DFT results

With DFT-PBEsol, we obtain for NbTi3O8 [P2/m, #10] ((010) plane strained biaxially by +1%, remaining dimensions unchanged) (remark: doubtful) a DOS within ~0.4 eV of E_F of 0.326 states/eV per atom.
With DFT (LDA), we obtain for Al4HfZrC5 [R3m, #160] (at p = 4.5 GPa) a DOS within ~0.4 eV of E_F of 0.158 states/eV per atom.
Calculations on Al6N3P2As [P3m1, #156] (fixed Ga6N3P2As cell) with TPSS yield a DOS within ~0.4 eV of E_F of 0.051 states/eV per atom.
Calculations on PdMn [Pm-3m, #221] (fixed HgMn cell) with DFT-PBE yield a DOS within ~0.4 eV of E_F of 0.599 states/eV per atom and a maximum local spin moment of 3.960 Bohr magnetons. Experimentally, unstrained PdMn (CuAuI type, P4/mmm) has an ordered moment of 4.4 μB (for Mn, 298 K, neutron diffraction).
With DFT-PBEsol, we obtain for low-temperature Ni3Sn2 ((001)-plane biaxial strain: +1%) a DOS within ~0.4 eV of E_F of 0.556 states/eV per atom, an E(ε) − E(0) of 2.425 meV/atom and a mean biaxial stress (tension positive) of 2.583 GPa.
Calculations on WB4 (tungsten tetraboride) [Immm, #71] with rev-vdW-DF2 yield a DOS within ~0.4 eV of E_F of 0.098 states/eV per atom.
Calculations on MoReSn2S8 [P3m1, #156] ((0001)-plane biaxial strain: -3%) with DFT-PBE yield a DOS within ~0.4 eV of E_F of 0.300 states/eV per atom.
With DFT-r2SCAN, we obtain for PtIr7Ge7Si [Cm, #8] (fixed PtNi7Ge7Si cell) a DOS within ~0.4 eV of E_F of 0.361 states/eV per atom.
With DFT-PBE, we obtain for Ba3TaTi2O9 [P4/mmm, #123] (under uniaxial strain of -4.5% in the [100] direction) (remark: doubtful) a DOS within ~0.4 eV of E_F of 0.193 states/eV per atom and a spin polarization ratio near the Fermi energy of 5.15 %.
With DFT-PBE, we obtain for SrZrRu6Si4 [P6/mmm, #191] a DOS within ~0.4 eV of E_F of 0.838 states/eV per atom.
Calculations on TaNbW2 [P2/m] with DFT-PBEsol yield a DOS within ~0.4 eV of E_F of 0.690 states/eV per atom.
Calculations on TaWMo2Si8 [Pmmm, #47] ((100) plane strained biaxially by +1.5%, remaining dimensions unchanged) with DFT-PBEsol yield a DOS within ~0.4 eV of E_F of 0.224 states/eV per atom, an E(ε) − E(0) of 9.470 meV/atom and a mean biaxial stress (tension positive) of 7.358 GPa.